| Formula | Symmetry | System | Functional | Remark | Result |
|---|---|---|---|---|---|
| CoPdNi4 | P3m1 | - | HISS | doubtful: the cell isn't fully relaxed | density of states within about 0.2 eV of the Fermi energy 0.279 states/eV per atom; degree of spin polarisation around E_F -23.69 %; maximum local spin moment 1.992 μB |
| Ir3Pt | P4/mmm, No. 123 | - | r2SCAN meta-GGA | - | phonon-limited in-plane resistivity ρ_ab at 300 K 7.618 uOhm cm; phonon resistivity ρ_ph parallel to c at T = 300 K 9.528 uOhm cm; λ_e-ph 0.428; mean free path l_e of conduction electrons at 300 K 6.486 nm |
| Y2AgAuS4 | Pm | - | r2SCAN+D3(BJ) | - | ΔE_f -1.6 eV/atom |
| AgCu2SiS4 | I-42m, No. 121 | - | r2SCAN+D3(BJ) | - | ΔE_f -0.5 eV/atom |
| Fe2Cu3 | I4/mmm, No. 139 | - | EAM (force field) | without LO-TO splitting | top zone-centre optical mode 259 cm-1 |
| SbTlF6 | R-3, No. 148 | - | HSE06 hybrid DFT | - | calculated energy gap 5.9 eV |
| Li2ZnGeTe4 | I-4, No. 82 | - | HISS | - | atomic volume 30 Å³ per atom |
| InAl4P5 | R3m, No. 160 | - | r2SCAN+D3(BJ) | - | calculated E_g (direct) 2.507 eV |
| CuInSiSe4 | I-4, No. 82 | - | PET-MAD-S 1.6 (machine-learned potential) | - | atomic volume 25 Å³ per atom |
| Ti2ZnN | P63/mmc | +1.2% uniaxial strain along [1-100] | DFT-LDA | - | density of states within about 0.2 eV of the Fermi energy 0.548 states/eV per atom |
| In2Au2Ag | P-3m1 | - | GGA-PBEsol | - | ρλ along the c-axis 16.80 10⁻¹⁶ Ω m² |
| Ca2ZnAl3 | R-3m, No. 166 | - | HSE06 hybrid DFT | doubtful: it includes the strain energy of another functional's geometry | ΔE_f -0.3 eV/atom |
| Ba2SeH2 | P-3m1 | - | GGA-PBEsol | - | ΔE_f -1.1 eV/atom |
| WAl | Pm-3m, No. 221 | - | optB88-vdW | doubtful: it includes the strain energy of another functional's geometry | ΔE_f 0.4 eV/atom |
| Sr2Ir2GaSi | P4mm | - | PET-OMAD-S (machine-learned potential) | - | atomic volume 23 Å³ per atom |
| FrRb2Ag3P2 | R-3m, No. 166 | - | HSE06 hybrid DFT | - | calculated E_g (direct) 2.009 eV |